First-principles data

We ran PBE+D3(BJ) on CuAu-type In0.5Ga0.5As (remark: doubtful: it includes the strain energy of another functional's geometry) and found that its formation energy is -0.2 eV per atom. When AlGa3Sb4 in Cm is calculated with PBE (remark: doubtful: it includes the strain energy of another functional's geometry), the formation energy is -0.1 eV per atom. When copper(II) sulfide in Pmmn, No. 59 is calculated with LDA, the formation energy is -0.1 eV per atom. Experiment gives CuS (covellite, P63/mmc) a formation enthalpy of -53.1 kJ/mol, or -0.275 eV/atom (298.15 K). We ran PBE on BaZrS3 in P63/mmc and found that its formation energy is -1.8 eV per atom. When Co2 Pt1 Si6 in P-3m1, No. 164 is calculated with PET-OMat-S (machine-learned potential), the formation energy is -0.5 eV per atom. When Al1 As1 V6 in Pm-3, No. 200 is calculated with SevenNet-l3i5 (machine-learned potential), the formation energy is -0.3 eV per atom. We ran PBEsol on In1 N5 Sc3 Y1 in R3m, No. 160 and found that its formation energy is -1.6 eV per atom. We ran PET-MAD-S 1.6 (machine-learned potential) on NbZrTi2Si8 in Amm2 and found that its formation energy is -0.5 eV per atom. We ran PBEsol on ordered Ge0.75Si0.25 in P3m1, No. 156 and found that its formation energy is 0.0 eV per atom. We ran LDA on Fe2 Mn1 Ni9 in Cmmm, No. 65 (remark: doubtful: it includes the strain energy of another functional's geometry) and found that its formation energy is 0.0 eV per atom. When Co1 O4 Ti2 in Fd-3m, No. 227 is calculated with r2SCAN, the formation energy is -2.7 eV per atom. When TiNbSi4 in I4/mmm is calculated with PBEsol, the formation energy is -0.2 eV per atom.